Computed values

Q: What does r2SCAN give for YNbC2 in Pnma?
A: The imaginary part of the dielectric constant due to interband transitions at 0.5 eV is 29, the imaginary part of the dielectric constant due to interband transitions at 0.75 eV is 21, the imaginary part of the dielectric constant due to interband transitions at 1 eV is 18, the imaginary part of the dielectric constant due to interband transitions at 1.25 eV is 19, the imaginary part of the dielectric constant due to interband transitions at 1.5 eV is 16 and the imaginary part of the dielectric constant due to interband transitions at 2 eV is 16.

Q: What does r2SCAN+U give for Sr2FeAlO6 in P4/mmm?
A: The imaginary part of the dielectric constant due to interband transitions at 3 eV is 6.0 and the imaginary part of the dielectric constant due to interband transitions at 5 eV is 0.83.